| Formula | Space group | Case | Theory | Result |
|---|---|---|---|---|
| indium aluminum antimonide (In2AlSb3) | #156 | - | GGA-PBEsol | lattice constant a 4.527 Å; lattice constant c 11.08 Å; density 5.250 g/cm³; mean distance to the nearest neighbour 2.742 Å; shortest distance between two atoms 2.667 Å |
| cadmium tin oxide (CdSn5O6) | #25 | freestanding sheet, N = 2 layers | PBE+D3(BJ) | cleavage energy 0.65 J/m² |
| bismuth indium oxide (BiInO3) | #155 | neutral In_Bi center, periodic cell with 30 atoms | GGA-PBE | calculated widest gap near the Fermi level 1.602 eV; calculated gap between filled and empty levels 1.602 eV |
| SnSiGeC | Imm2 | - | r2SCAN meta-GGA | calculated band gap 0.00 eV |
| niobium tungsten sulfide (NbWS4) | #8 | freestanding sheet, layer number N = 1 | rev-vdW-DF2 | cleavage energy 0.42 J/m² |
| gallium phosphide (GaP) | #166 | Ge_Ga center, substituted fraction x = 1/26 | r2SCAN meta-GGA | lattice constant a 3.834 Å; lattice constant c 19.18 Å; mean distance from the doped site to its 4 nearest neighbours 2.405 Å; change in volume per atom -0.059 % |
| Zr4CN3 | R-3m | neutral C vacancy, 32-atom cell, from the pure elements | MACE-MPA-0 (machine-learned potential) | formation energy 1.97 eV |
| cesium bismuth fluoride (CsBiF6) | #148 | - | r2SCAN meta-GGA | mean electron effective mass 1.23 electron masses |